Calculations on the reaction Hf(MeCp)2Me(OMe) → Hf(MeCp)2(OMe)* + Me* (Hf(MeCp)2Me(OMe) = methoxo(methyl)bis(methylcyclopentadienyl)hafnium) at a full inhibitor layer of (dimethylamino)trimethylsilane (bound by SiMe3(NMe2) → SiC5H14N* + ½ H2; 2.0 per nm²), less one molecule per cell, on bare (110) face of tungsten (A = 1.48 nm² per cell) with optB88-vdW//r2SCAN+rVV10 (remark: not checked against measurements) yield a reaction energy with the products still adsorbed, referenced to the separated reactants of -1.57 eV.
With optB88-vdW//rev-vdW-DF2, we obtain for the reaction CH3I* → CH3* + I* on Si-terminated NiSi2(111) (remark: not checked against measurements) an energy of reaction with all species adsorbed separately of -1.92 eV.
With r2SCAN+rVV10//rev-vdW-DF2, we obtain for the decomposition of adsorbed BHOC(CF3)(CHC(CF3)(O)) to adsorbed hfac and BH on Rh(211) (hfac: hexafluoroacetylacetonate) (remark: not checked against measurements; the slab's lower magnetic state isn't used) an energy of reaction with all species adsorbed separately of -0.16 eV.
Calculations on the reaction TaCp(CO)* → Ta(CO)* + (Cp)* on N-terminated ε-TaN(10-11) with rev-vdW-DF2 (remark: this method puts whole depositions too far uphill) yield an energy of reaction with all species adsorbed separately of 1.29 eV.
Calculations on the reaction chain-C6* → 2 CCC* on Co/Si-terminated CoSi(100) (chain-C6: a chain of bare carbon atoms) with RPBE//rev-vdW-DF2 (remark: not checked against measurements) yield an energy of reaction with all species adsorbed separately of 0.87 eV.
Calculations on the dissociation of adsorbed CH2OH to adsorbed HCHO and H on Sc/Si-terminated ScSi(010) (unit cell with c < a < b) with rev-vdW-DF2 (remark: not checked against measurements) yield an energy of reaction with all species adsorbed separately of -0.77 eV.
Calculations on *CH3CHNCH3 → *CH3CNCH3 + *H on RuAl(100) (Al-terminated) with RPBE//rev-vdW-DF2 (remark: not checked against measurements) yield an energy of reaction with all species adsorbed separately of -0.21 eV.
Calculations on the etch step (*N)2SiF2 + CHF3(g) → (*N)SiF3 + *N(CHF2) (CHF3 breaking the Si-N back bond; once the site has reacted with 1 HF) on amorphous Si3N4 with 4.3 × 10¹⁴ F/cm² and 4.3 × 10¹⁴ NH/cm² (cleavage of the 1.72 Å bond of the Si initially coordinated by F at 1.58 and 1.58 Å and N at 1.72 and 1.74 Å, cell area 1.16 nm²) with HSE06-D3(BJ)//r2SCAN+rVV10 (remark: not checked against measurements; its edge-sharing tetrahedra may be unusually reactive; one patch of a glass that a learned potential made; one site of one small amorphous model; the surface is metastable, as it has a lower form) yield a reaction energy ΔEr (product relative to isolated reactants) of -0.60 eV.
Calculations on the MoSi2(10-11) surface reaction MoI2* → MoI* + I* (hexagonal crystal structure, Si-terminated slab) with r2SCAN+rVV10//rev-vdW-DF2 (remark: this method puts whole depositions too far uphill; the surface itself rearranges) yield an energy of reaction with all species adsorbed separately of -0.31 eV.
Calculations on the reaction CH3CHCH* → CH3CHC* + H* on Al-terminated Al3Ti(110) with r2SCAN+rVV10//rev-vdW-DF2 (remark: not checked against measurements) yield an energy of reaction with all species adsorbed separately of 0.13 eV.
With optB88-vdW//rev-vdW-DF2, we obtain for the loss of one H atom from adsorbed CH3NCH2 to the Mo(111) surface, leaving CH3NCH* and H* (remark: not checked against measurements) an energy of reaction with all species adsorbed separately of -0.04 eV.
Calculations on the reaction Ni(iPr-amd)2* → Ni(iPr-amd)* + iPr-amd* on Al/Ni-terminated NiAl(110) (iPr-amd: N,N'-diisopropylacetamidinate) with r2SCAN+rVV10//rev-vdW-DF2 (remark: this method puts whole depositions too far uphill) yield an energy of reaction with all species adsorbed separately of -1.31 eV.
With HSE06-D3(BJ)//r2SCAN+rVV10, we obtain for the reaction O-H* + Mo(NtBu)2(NMe2)2 → O-Mo(NtBu)2(NMe2)* + HNMe2 (Mo(NtBu)2(NMe2)2 = bis(tert-butylimido)bis(dimethylamido)molybdenum) on Mo native oxide, modeled as a-MoO3 with 4.1 OH/nm² (A = 1.46 nm² per cell) (remark: not checked against measurements; one patch of a glass that a learned potential made) a reaction energy with the products still adsorbed, referenced to the separated reactants of -1.92 eV, a ΔE, separated reactants → separated products of -1.15 eV and a desorption energy E_des of the gas-phase product of 0.77 eV.
Calculations on the reaction Al(CH3CH(CH2)CH3)F* → AlF* + CH3CH(CH2)CH3* on Al/Ir-terminated IrAl(110) with optB88-vdW//rev-vdW-DF2 (remark: this method puts whole depositions too far uphill) yield an energy of reaction with all species adsorbed separately of 0.06 eV.
Calculations on the reaction AlH3(N(CH3)3)* → AlH3* + N(CH3)3* on Al/Rh-terminated RhAl(110) with RPBE//rev-vdW-DF2 (remark: this method puts whole depositions too far uphill) yield an energy of reaction with all species adsorbed separately of 0.46 eV.
Calculations on the formation of NH2* and CH* from CHNH2* on (021)-oriented C49-TiSi2 with silicon termination (axis convention a < c < b) with r2SCAN+rVV10//rev-vdW-DF2 (remark: not checked against measurements) yield an energy of reaction with all species adsorbed separately of -1.84 eV.
With rev-vdW-DF2//r2SCAN+rVV10, we obtain for the reaction GeH2(g) → GeH2* (addition to dangling bonds; the Ge atom bridges the two sites) at two bonded surface atoms (bare Ge and bare Ge) on otherwise H-passivated Ge(110) surface (A = 1.36 nm² per surface cell) (remark: not checked against measurements) a ΔE_rxn from the separated reactants to the product of -1.68 eV.
With rev-vdW-DF2, we obtain for the reaction Ru(CH2C(CH)CH2)(cymene)* → Ru(cymene)* + CH2C(CH)CH2* on Ru(0001) (cymene: p-cymene) (remark: this method puts whole depositions too far uphill) an energy of reaction with all species adsorbed separately of 0.12 eV.
With RPBE//rev-vdW-DF2, we obtain for SiH3OCH(CH2N(CH3)2)(CH3)* → SiH2OCH(CH2N(CH3)2)(CH3)* + H* on the Cu(111) surface (remark: not checked against measurements) an energy of reaction with all species adsorbed separately of 0.08 eV.
Calculations on the reaction cyclo[C(CH)CCHCHCH]* → cyclo[C(CH)CCCHCH]* + H* on Si-terminated PtSi(011) (axes b < a < c) with r2SCAN+rVV10//rev-vdW-DF2 (remark: not checked against measurements) yield an energy of reaction with all species adsorbed separately of 0.50 eV.
Calculations on the reaction C (second layer) + Si (top layer) → C (top layer) + Si (second layer) (direct exchange between the top two layers; the two bonded atoms swap places directly, with no adatom or vacancy to help) on hydrogen-passivated silicon (001) 2×1 surface at −3.0% strain parallel to the surface (A = 2.22 nm² per surface cell) with HSE06-D3(BJ)//r2SCAN+rVV10 (remark: not checked against measurements) yield a reaction energy of -0.24 eV.
With optB88-vdW//r2SCAN+rVV10, we obtain for the reaction MoCl5 → MoCl4* + Cl* at a full inhibitor layer of bis(dimethylamino)dimethylsilane (bound by SiMe2(NMe2)2 + H* → SiC4H12N* + C2H7N; 1.7 per nm²) on amorphous HfO2 with 6.7 OH per nm² (1.19 nm² cell) (remark: not checked against measurements; a surface atom is drawn up, over an unknown barrier; one patch of a glass that a learned potential made) a reaction energy with the products still adsorbed, referenced to the separated reactants of -2.08 eV.
Calculations on the CHCHCO* + O* → CCHCO* + OH* step on the (0001) surface of Co with optB88-vdW//rev-vdW-DF2 (remark: not checked against measurements) yield an energy of reaction with all species adsorbed separately of 0.35 eV.
With rev-vdW-DF2, we obtain for the reaction chain-C6* → 2 CCC* on Ru/Si-terminated CsCl-type RuSi(110) (chain-C6: a chain of bare carbon atoms) (remark: not checked against measurements) an energy of reaction with all species adsorbed separately of 0.71 eV.
With r2SCAN+rVV10//rev-vdW-DF2, we obtain for CH2* dissociation to CH* + H* on I/Ir(111) with 5.8 I atoms/nm² (in-plane cell area 1.03 nm²) (remark: not checked against measurements; an adsorbed state may be short-lived) an energy of reaction with all species adsorbed separately of -0.76 eV.
With RPBE//r2SCAN+rVV10, we obtain for the reaction SiH3Cl(g) → SiH2Cl* + H* (dissociative adsorption) at neighbouring atoms of two dimers in one row (bare Si and bare Si) on clean (001) surface of silicon with 2×1 periodicity (A = 2.36 nm² per surface cell) (remark: not checked against measurements; the path was followed in a higher electronic state) a ΔE_rxn from the separated reactants to the product of -1.34 eV.
With r2SCAN+rVV10//rev-vdW-DF2, we obtain for the reaction CH2CCHC(CH2)O* → CH2CCHCCH2* + O* on Ni/Si-terminated NiSi(010) (axes b < a < c) (remark: not checked against measurements) an energy of reaction with all species adsorbed separately of -1.00 eV.
With r2SCAN+rVV10, we obtain for the etch step *Zr + *OH + HCl(g) + H2O(g) → *Zr-Cl + H2O(g) + H2O(g) (HCl turning OH into H2O, with H2O as the proton's relay) on monoclinic ZrO2(-111), hydroxylated, with 4.5 bridging OH groups per square nanometre (surface area of 1.33 nm² per cell) (remark: not checked against measurements) an E_rxn, isolated reactants to isolated products of -0.30 eV, a best-site net reaction energy including product desorption, relative to the separated reactants of -0.64 eV and a final-state energy before desorption, relative to the separated reactants of -2.72 eV.
With optB88-vdW//r2SCAN+rVV10, we obtain for the reaction HfCl4 → HfCl3* + Cl* on hydroxylated (0001) surface of hexagonal La2O3 with 10.0 OH groups per nm² (A = 1.20 nm² per cell) (remark: not checked against measurements; other bonds change too; the slab has a lower form; the surface has many forms, and lower ones may exist) a reaction energy with the products still adsorbed, referenced to the separated reactants of -3.84 eV.
Calculations on the reaction Mg(C5H5)2(g) → MgC5H5* + C5H5* (dissociative adsorption; MgC5H5 goes to the Ga atom and C5H5 to the N atom) at two bonded surface atoms (bare Ga and bare N) on clean (11-20) face of GaN (A = 1.14 nm² per surface cell) with rev-vdW-DF2//r2SCAN+rVV10 (remark: not checked against measurements; one fragment hasn't reached its own site) yield a ΔE_rxn from the separated reactants to the product of -1.21 eV.
With rev-vdW-DF2, we obtain for *SiF2 → *SiF + *F on NbSi2(10-12) (Si-terminated) (remark: not checked against measurements) an energy of reaction with all species adsorbed separately of -0.26 eV.
With rev-vdW-DF2//r2SCAN+rVV10, we obtain for the reaction O-H* + HfCl4 → O-HfCl3* + HCl at a full inhibitor layer of trimethoxy(propyl)silane (bound by Si(nPr)(OMe)3 + H* → SiC5H13O2* + CH4O; 1.8 per nm²) on TiN(111) with a full monolayer of O at the next-layer N lattice sites and 1/3 ML H bonded to O (A = 1.62 nm² per cell) (remark: not checked against measurements; other bonds change too) a reaction energy with the products still adsorbed, referenced to the separated reactants of 0.02 eV.